Calculated properties

| crystal | theory | result |
|---|---|---|
| electron-doped CN/Si6/F (ε = +1%, n2D = 1.8×10¹³ cm⁻²) | Quantum ESPRESSO (PBE, charged gate) | bandgap Stark shift -162 meV; capacitance equivalent thickness 1.79 nm |
| CH3/Si6/Br under 2% tensile strain with an electron density of 2.5×10¹³ cm⁻² | VASP (PBE, rigid bands) | bandgap Stark shift -172 meV; gate voltage 3.60 V; capacitance equivalent thickness 1.84 nm |
| CN\|Ge1Si2\|CN at +1.5% strain with 6×10¹² holes per cm² | Our DFT code (LDA, rigid bands) | bandgap Stark shift 75 meV |
| F–Si3–H film with a 2D electron concentration of 1.25×10¹³/cm² | VASP (PBE, rigid bands) | bandgap Stark shift 29 meV; capacitance equivalent thickness 1.85 nm |
| H\|Si1Ge3\|Cl at +0.25% strain with 12.5×10¹² holes per cm² | r2SCAN | bandgap Stark shift -114 meV |
| ultrathin F–Si2–H layer under 1% compression at an areal hole density of 1.5×10¹³ per cm² | VASP (PBE, rigid bands) | bandgap Stark shift 21 meV |
| H/Ge5/H slab at an electron doping level of 5×10¹² cm⁻² | r2SCAN | bandgap Stark shift -57 meV |
| CN\|Si5\|CH3 at −2.5% strain with 22×10¹² electrons per cm² | Our DFT code (LDA, rigid bands) | bandgap Stark shift -61 meV |
| hole-doped H/Si2Ge2/CH3 (1.65e13 cm⁻², strain −3%) | VASP (PBE, rigid bands) | bandgap Stark shift -125 meV |
| H\|Si2\|F at −1.7% strain with 15×10¹² electrons per cm² | Our DFT code (LDA, rigid bands) | bandgap Stark shift -28 meV |
| Cl/Si3/Br stack compressed by 1.5% at a 2D hole density ps = 2×10¹³ cm⁻² | VASP (PBE, rigid bands) | bandgap Stark shift -34 meV |
| Cl\|Si1Ge2Si2\|F at +2% strain with 25×10¹² electrons per cm² | Quantum ESPRESSO (PBE, charged gate) | bandgap Stark shift -27 meV; gate voltage 1.54 V; capacitance equivalent thickness 1.60 nm |
| H\|Ge1Si2\|Cl at −1% strain with 5×10¹² holes per cm² | Our DFT code (LDA, rigid bands) | bandgap Stark shift 58 meV; capacitance equivalent thickness 1.81 nm |